Calculated properties

Within PBE, BaSrZr2O6 in #38 ((100) plane strained biaxially by +0.8%) is found to have an effective mass of electrons of 0.56 m₀.